Simulation summary

Crystal, Space group, Case, Theory, Spin density integrated over the atom's Voronoi cell [electrons]
rutile titania, No. 136, "Al–F defect pair (Al_Ti–F_O), charge +1, spin 1/2, about C1 symmetry, nucleus: O with 2 Ti at 1.90 to 1.99 Å and 1 Al at 1.92 Å, 2.67 Å from the atom with the most spin", r2SCAN on HSE06 geometries, 0.032